Crystal & Space group & Case & Theory & Remark & Result \\
\hline
Al3Ir & P63/mmc & free-standing 1.93 nm thick (0001) film, 15 atomic layers, both faces Al-terminated and cut 1.32 Å above the next Al/Ir layer, 300 K, current along [1-100] & RPBE on rescaled r2SCAN geometries & not checked against measurements & G$_{ball}$/W (ΔE$_F$ = -0.2 eV) 8.92 G₀/nm; G$_{ball}$/W (ΔE$_F$ = -0.1 eV) 8.41 G₀/nm; G$_{ball}$/W (ΔE$_F$ = +0.1 eV) 8.63 G₀/nm; G$_{ball}$/W (ΔE$_F$ = +0.2 eV) 8.32 G₀/nm \\
cubic aluminum & Fm-3m, no. 225 & N interstitial defect complexed with a vacancy (N$_{\mathrm{i}}$–V$_{\mathrm{Al}}$) & DFT (PBEsol) & not checked against measurements & site energy of N relative to its most favourable site, E$_f$ − E$_f$,min 1.05 eV \\
In-Ga-Zn oxide (amorphous, 3:2:1 metal atomic ratio) & - & O atom (neighbours Ga at 1.81 Å (which has 4 O), Zn at 2.05 Å (5 O), In at 2.38 Å (6 O)), defect-free, melt-quenched sample 2, broadened by 1 eV, energy scale aligned to the experimental peak of ZnO & LAK with a full core hole on r2SCAN geometries & not checked against measurements; a learned potential made the glass & O K-edge XAS peak cross-section (1st of 2 peaks) 1.13 Mb; oxygen K-edge photoabsorption cross section at peak 2 of 2 0.41 Mb \\
initially unpassivated rhodium (100) surface with iodine adsorbed to an areal density of 3.5 atoms/nm² & - & reaction I(g) → I(surface), 1.15 nm^2 surface supercell & r2SCAN+rVV10 & this method missed its lab check; its electronic state is in doubt; r2SCAN+rVV10's magnetism here may be an artefact & mean ΔE$_{rxn}$ from zero up to this coverage -4.05 eV \\
magnesium aluminate spinel & - & Mn interstitial defect (Mn$_{\mathrm{i}}$), μ$_i$ = μ$_i$(pure element) for every species & r2SCAN with HSE06 band edges & a lower state may be missing; not checked against measurements & formation energy with the Fermi level at midgap 3.52 eV; most stable charge state with the Fermi level at midgap 2 e \\
single F atom on a freestanding 1H-WS$_2$ monolayer with one S vacancy in the top surface & - & - & r2SCAN+rVV10 & r2SCAN+rVV10 missed the one such barrier measured; bonds of the sheet break open & E(TS) − E(sheet) − E(free atom) for passage through the sheet 2.01 eV; energy at the through-sheet transition state with respect to half a F$_2$ molecule 2.85 eV; saddle-point energy for passage through the sheet, relative to the pristine-sheet adatom 3.32 eV \\
O vacancy with added 2 H near the interface of SiO2 on Si(001) (model 2) & - & in the silicon, 0.8 Å away from interface 1 & HSE06 hybrid DFT & one site in one model & net spin moment of the cell at charge -1 1 μ_B; highest Hirshfeld atomic spin density, on Si, q = -1 0.41 μ_B \\
amorphous oxide of In and Zn in the atomic ratio 1:2 & - & O atom (neighbours Zn at 1.99 Å (which has 4 O), Zn at 2.09 Å (4 O), In at 2.10 Å (5 O), In at 2.25 Å (6 O); 1.68 Å from the defect) at an O vacancy (charge +2; the missing O was bonded to 2 In and 2 Zn; nearest metals Zn at 1.9 Å, In at 1.9 Å, Zn at 2.0 Å, In at 2.5 Å and Zn at 3.0 Å), broadened by 1 eV, energy scale aligned to the experimental peak of ZnO & r2SCAN with a full core hole & such values missed their lab check; a learned potential made the glass & rising-edge energy at 0.25 Mb in the O K-edge absorption spectrum 531.48 eV; center of gravity of the O K-edge absorption from 528 to 548 eV 538.48 eV; E$_{peak}$ (O K-edge XAS, peak 1 of 5) 532.8 eV; O K-edge absorption peak energy (2nd of 5 peaks) 534.5 eV; oxygen K-edge NEXAFS peak position (3rd peak out of 5) 537.1 eV; O K-edge XANES peak energy (peak 4 of 5) 542.6 eV \\
SiO2 on 4H-SiC(11-20) & - & O atom (bonded to 3 Si at 1.67 to 1.79 Å; bonded to the added Si; 1.3 Å into the amorphous SiO2 from the interface) at Si on C's site (charge +2; 0.3 Å into the 4H-SiC from the interface) in a stack & r2SCAN ΔSCF on HSE06 geometries & atoms' shifts narrowly missed their lab check; one small model of the interface; includes a wider rearrangement of the stack; atoms move off their sites & O 1s CLS vs. the same atom with the defect absent 2.34 eV \\
Ru(C$_6$H$_6$)···HBr precursor complex on the gas-phase oxidative-addition pathway to RuH(C$_6$H$_6$)Br & - & triplet state & ωB97X-D3(BJ) (ωB97X-V for some structures) & - & ΔS(298 K, 1 bar) relative to separated reactants -106.0 J/(mol K) \\
bare Cu(111) surface & - & surface Cu atom (bonded to 9 Cu, and to In of the adsorbate; level with the adsorbate-free surface's top heavy atom; one of 3 alike) beside the adsorbed product of the step InMe3 → InMe2* + Me*, areal coverage of 1.14 per square nanometer & r2SCAN on r2SCAN+rVV10 geometries & the product may have lower forms & Cu Bader charge (ground state) -0.07 e; Cu Bader charge (core-hole state, incl. hole charge) 0.43 e; initial-state ΔBE(Cu 2p3/2) range across like atoms (max − min) 0.13 eV \\
tetragonal hafnium silicate & I4$_1$/amd, no. 141 & Al dopant on a Si site complexed with an Al dopant on a Si site (Al$_{\mathrm{Si}}$–Al$_{\mathrm{Si}}$), charge -1, spin 1/2, about Cs symmetry, nucleus: Hf with 8 O at 2.09 to 2.33 Å, 2.33 Å from the atom with the most spin & HSE06 hybrid DFT & this charge is never the stable one & site spin magnetisation (Voronoi-cell integration) -0.009 electrons; site-projected net spin of p character (PAW sphere) -0.001 electrons; atomic d spin population ρ$_d$ (PAW sphere) -0.009 electrons \\
the reaction cyclo[CH2CH2CH2CH2CH]* → cyclo[CH2CH2CH2CHCH]* + H* on Hf/N-terminated HfN(100) & - & - & RPBE//rev-vdW-DF2 & - & activation energy from the adsorbed reactant 1.10 eV \\
diamond cubic silicon & Fd-3m, no. 227 & substitutional Ge impurity complexed with a Si interstitial (Ge$_{\mathrm{Si}}$–Si$_{\mathrm{i}}$), total spin moment of 1 μB in the +1 charge state and 0 μB in the 0 charge state, with a metastable structure in the +1 charge state & HISS & it has rearranged away from the named sites; one charge is never the lowest (negative U); from an extrapolated curve; such barriers missed their lab check, and real ones can be far lower & classical electron-capture energy barrier from the crossing of the configuration-coordinate curves, initial charge +1 0.47 eV; ΔE$_b$ for hole capture, q = 0 (classical, from potential energy curves along the configuration coordinate) 0.10 eV \\
atomic O coadsorbed with Cp on Mo(321) (Cp preadsorbed at 2.4 per nm²) & - & cell cross-section 1.67 nm^2 & RPBE//rev-vdW-DF2 & the same calculation in rev-vdW-DF2 missed its lab check on clean surfaces; the layer has a lower arrangement that the search missed & formation energy relative to H$_2$O(g) and H$_2$(g) -1.19 eV \\
amorphous oxide of In and Ga in the atomic ratio 1:1 & - & O atom (of a hydroxyl; neighbours In at 2.16 Å (which has 5 O), In at 2.36 Å (6 O); H at 0.976 Å; 0.98 Å from the defect) at interstitial H (charge +1; as a hydroxyl; nearest metals In at 2.6 Å, In at 2.6 Å, In at 3.0 Å, In at 3.4 Å and In at 3.4 Å), broadened by 1 eV, energy scale aligned to the experimental peak of ZnO & r2SCAN with half a core hole & not checked against measurements; a learned potential made the glass & O K-edge XAS peak cross-section (1st of 2 peaks) 1.05 Mb; oxygen K-edge photoabsorption cross section at peak 2 of 2 1.30 Mb \\